Calculated properties

We ran r2SCAN on an O atom (bonded to 1 In, 1 Ga and 2 Zn at 1.95 to 2.17 Å) in amorphous phase of In-Ga-Zn-O with 2:1:1 cation stoichiometry (defect-free, quenched sample 8) (remark: such values missed their lab check; a learned potential made the glass) and found that its ¹⁷O NMR quadrupolar coupling parameter C_Q is 3.15 MHz and its electric field gradient asymmetry parameter is 0.58.
When an O atom (bonded to 3 Ga; 2.94 Å from the defect) at interstitial H (charge -1; as a hydroxyl; nearest metals Ga at 2.4 Å, Ga at 2.5 Å, Ga at 2.7 Å, Ga at 2.9 Å and Ga at 3.2 Å) in amorphous Ga2O3 is calculated with LAK on r²SCAN geometries (remark: such values missed their lab check; a learned potential made the glass; metals trap two of the electrons; includes a lasting rearrangement of the glass), the ¹⁷O NMR quadrupolar coupling parameter C_Q is 5.77 MHz.
When an O atom (neighbours Ga at 1.84 Å (which has 4 O), Ga at 1.92 Å (4 O), In at 2.18 Å (5 O); 3.68 Å from the defect) at an O vacancy holding one H (charge +1; as H on metal; the missing O was bonded to 1 In and 2 Ga; nearest metals In at 1.6 Å, Ga at 1.9 Å, Ga at 3.2 Å, In at 3.2 Å and Ga at 3.3 Å) in amorphous In-Ga oxide (In:Ga = 2:1) is calculated with LAK on r²SCAN geometries (remark: such values missed their lab check; a learned potential made the glass; includes a lasting rearrangement of the glass), the ¹⁷O NMR quadrupolar coupling parameter C_Q is 4.86 MHz and the electric field gradient asymmetry parameter is 0.40.
We ran r2SCAN on an O atom (bonded to 3 In and 1 Ga; 3.95 Å from the defect) at an O vacancy holding one H (charge +1; as H on metal; the missing O was bonded to 2 In and 2 Ga; nearest metals Ga at 2.1 Å, In at 2.2 Å, Ga at 2.4 Å, In at 2.9 Å and In at 3.4 Å) in amorphous InGaO_x (In/Ga = 1/1) (remark: such values missed their lab check; a learned potential made the glass; the structure isn't a minimum in HSE06) and found that its ¹⁷O NMR quadrupolar coupling parameter C_Q is -2.26 MHz and its electric field gradient asymmetry parameter is 0.56.
When an O atom (bonded to 4 Zn; 3.17 Å from the defect) at interstitial H (charge -1; as H on metal; nearest metals Zn at 1.7 Å, Zn at 1.8 Å, Zn at 2.9 Å, Zn at 3.0 Å and Ga at 3.1 Å) in amorphous GaZnO_x (Ga/Zn = 1/5) is calculated with r2SCAN (remark: such values missed their lab check; a learned potential made the glass; usually not the lowest form at this charge), the ¹⁷O NMR quadrupolar coupling parameter C_Q is 2.56 MHz and the electric field gradient asymmetry parameter is 0.81.
When an O atom (bonded to 3 Ga; 3.84 Å from the defect) at an O vacancy (charge 0; the missing O was bonded to 1 Ga and 2 Zn; nearest metals Ga at 1.5 Å, Zn at 1.6 Å, Zn at 2.5 Å, Ga at 3.2 Å and Ga at 3.5 Å) in amorphous GaZnO_x (Ga/Zn = 5/1) is calculated with r2SCAN (remark: such values missed their lab check; a learned potential made the glass), the ¹⁷O NMR quadrupolar coupling parameter C_Q is 4.06 MHz and the electric field gradient asymmetry parameter is 0.84.
When an O atom (bonded to 4 In; 3.74 Å from the defect) at interstitial H (charge -1; as a hydroxyl; nearest metals In at 2.5 Å, In at 2.6 Å, In at 2.7 Å, In at 2.8 Å and In at 2.9 Å) in In₂O₃ in the amorphous phase is calculated with r2SCAN (remark: such values missed their lab check; a learned potential made the glass; it may ionize in a larger cell; metals trap two of the electrons, and in HSE06 such forms are almost never as stable as charge +1; includes a lasting rearrangement of the glass), the ¹⁷O NMR quadrupolar coupling parameter C_Q is 2.40 MHz and the electric field gradient asymmetry parameter is 0.55.
We ran r2SCAN on an O atom (bonded to 2 In and 2 Ga at 1.92 to 2.29 Å) in amorphous In-Ga oxide (In:Ga = 1:2) (defect-free, quenched sample 7) (remark: such values missed their lab check; a learned potential made the glass) and found that its ¹⁷O NMR quadrupolar coupling parameter C_Q is 1.43 MHz and its electric field gradient asymmetry parameter is 0.35.